r²SCAN gives gamma-Bi₂MoO₆ (remark: signs depend on the cell's orientation) a Pockels tensor component r13 (electronic part) of 0.63 pm/V, a Pockels tensor component r51 (electronic part) of 0.67 pm/V, a Pockels tensor component r33 (electronic part) of 0.97 pm/V, a Pockels tensor component r42 (electronic part) of 0.67 pm/V and a Pockels tensor component r23 (electronic part) of 0.62 pm/V.
r²SCAN gives SrAg₂SiSeS₃ (P1) (remark: signs depend on the cell's orientation) a Pockels tensor component r22 (electronic part) of 0.54 pm/V, a Pockels tensor component r11 (electronic part) of 0.78 pm/V, a Pockels tensor component r53 (electronic part) of -0.14 pm/V, a Pockels tensor component r32 (electronic part) of -0.29 pm/V, a Pockels tensor component r43 (electronic part) of -0.28 pm/V and a Pockels tensor component r21 (electronic part) of -0.03 pm/V.
r2SCAN and r2SCAN+rVV10 gives GeO (Pmn21) (remark: signs depend on the cell's orientation) a Pockels tensor component r33 (electronic part) of -2.34 pm/V, a Pockels tensor component r23 (electronic part) of -2.84 pm/V, a Pockels tensor component r42 (electronic part) of -2.34 pm/V, a Pockels tensor component r13 (electronic part) of 0.53 pm/V and a Pockels tensor component r51 (electronic part) of 0.53 pm/V.
r²SCAN predicts that HgZnS₂ (Cm) (remark: signs depend on the cell's orientation) has a Pockels tensor component r42 (electronic part) of 2.54 pm/V, a Pockels tensor component r11 (electronic part) of -3.43 pm/V, a Pockels tensor component r23 (electronic part) of 2.60 pm/V, a Pockels tensor component r62 (electronic part) of 1.61 pm/V, a Pockels tensor component r31 (electronic part) of 2.01 pm/V and a Pockels tensor component r21 (electronic part) of 1.57 pm/V.
r²SCAN predicts that Zn₅SeS₄ (P3m1) (remark: signs depend on the cell's orientation) has a Pockels tensor component r33 (electronic part) of 1.68 pm/V, a Pockels tensor component r13 (electronic part) of -0.65 pm/V, a Pockels tensor component r51 (electronic part) of -0.64 pm/V and a Pockels tensor component r22 (electronic part) of 0.07 pm/V.
r2SCAN and r2SCAN+rVV10 predicts that CdZnTe₂ (Cm) (remark: signs depend on the cell's orientation) has a Pockels tensor component r51 (electronic part) of 2.74 pm/V, a Pockels tensor component r13 (electronic part) of 2.74 pm/V, a Pockels tensor component r11 (electronic part) of 1.92 pm/V, a Pockels tensor component r21 (electronic part) of -1.64 pm/V, a Pockels tensor component r33 (electronic part) of -1.68 pm/V and a Pockels tensor component r62 (electronic part) of -1.61 pm/V.
r2SCAN and r2SCAN+rVV10 predicts that chalcopyrite MgSnAs2 (I-42d) (remark: signs depend on the cell's orientation) has a Pockels tensor component r63 (electronic part) of -4.89 pm/V and a Pockels tensor component r41 (electronic part) of -4.53 pm/V.
r²SCAN gives HfTa(PO4)3 (R3c) (remark: signs depend on the cell's orientation) a Pockels tensor component r33 (electronic part) of 0.64 pm/V, a Pockels tensor component r22 (electronic part) of -0.34 pm/V, a Pockels tensor component r13 (electronic part) of -0.20 pm/V and a Pockels tensor component r51 (electronic part) of -0.21 pm/V.
r²SCAN gives CaSc₂ZrO₆ (R3) (remark: signs depend on the cell's orientation) a Pockels tensor component r33 (electronic part) of 0.52 pm/V, a Pockels tensor component r11 (electronic part) of -0.49 pm/V, a Pockels tensor component r51 (electronic part) of -0.24 pm/V, a Pockels tensor component r22 (electronic part) of -0.14 pm/V, a Pockels tensor component r13 (electronic part) of -0.22 pm/V and a Pockels tensor component r41 (electronic part) of 0.00 pm/V.
r2SCAN and r2SCAN+rVV10 gives C₅H₈LiNO₄ (P1) (remark: signs depend on the cell's orientation) a Pockels tensor component r22 (electronic part) of 0.68 pm/V, a Pockels tensor component r32 (electronic part) of 0.01 pm/V, a Pockels tensor component r31 (electronic part) of -0.06 pm/V, a Pockels tensor component r63 (electronic part) of 0.24 pm/V, a Pockels tensor component r11 (electronic part) of 0.07 pm/V and a Pockels tensor component r21 (electronic part) of 0.28 pm/V.
r²SCAN predicts that Na₃Sr(CO₃)(PO₄) (P2₁) (remark: signs depend on the cell's orientation) has a Pockels tensor component r22 (electronic part) of -0.19 pm/V, a Pockels tensor component r41 (electronic part) of 0.02 pm/V, a Pockels tensor component r32 (electronic part) of 0.22 pm/V, a Pockels tensor component r61 (electronic part) of 0.09 pm/V, a Pockels tensor component r63 (electronic part) of 0.02 pm/V and a Pockels tensor component r52 (electronic part) of 0.02 pm/V.
r²SCAN gives PtF₄ (Fdd2) (remark: signs depend on the cell's orientation) a Pockels tensor component r51 (electronic part) of 5.07 pm/V, a Pockels tensor component r13 (electronic part) of 3.83 pm/V, a Pockels tensor component r42 (electronic part) of 4.12 pm/V, a Pockels tensor component r23 (electronic part) of 3.11 pm/V and a Pockels tensor component r33 (electronic part) of -0.38 pm/V.